MgCdZn2Se4 (space group I-42m) | a fit to the RPA's screening (on r2SCAN's bands) | range-separation parameter: 1.18 Å⁻¹
Ca6N3I2Cl (space group P-3m1) | a fit to the RPA's screening (on r2SCAN's bands) | range-separation parameter: 1.28 Å⁻¹